Simulation summary

Task: estimate the PET-MAD-S 1.6 (machine-learned potential) result for cubic CaAlF$_6$ (Fm$\bar{3}$m).
Answer: bulk modulus 64 GPa

Task: estimate the TM result for Mg2ZnO3 (I4/mmm) (-1.6% uniaxial strain along [001]).
Answer: volume 9 Å³ per atom

Task: estimate the SevenNet-0 (machine-learned potential) result for cubic ZrMnCoGe (F$\bar{4}$3m) (under biaxial strain of -3% in the (001) plane).
Answer: lowest optical phonon at the zone centre (negative if imaginary) 98.30 cm⁻¹

Task: estimate the DFT-PBEsol result for rhombohedral SrSn$_3$S$_4$ (R$\bar{3}$m).
Answer: volume 25 Å³ per atom

Task: estimate the DFT-PBEsol result for tetragonal ordered Rb$_{0.5}$K$_{0.5}$LiSe (P4mm) (under biaxial strain of -3% in the (110) plane).
Answer: static dielectric constant 8

Q: What does PBEsol+DMFT give for Ta2TiW3 (Cmmm)?
A: The calculated band gap is 0.0 eV.

Task: estimate the WC result for tetragonal NiPt$_2$Zn (P4/mmm).
Answer: density of states within about 0.2 eV of the Fermi level 1.040 states/eV per atom, mean Fermi velocity 3.369 10⁵ m/s and largest spin moment on one atom 0.000 μB

Q: What does WC give for cubic MnCoNiMg (F$\bar{4}$3m)?
A: The magnetic moment is 1.0 μB per atom.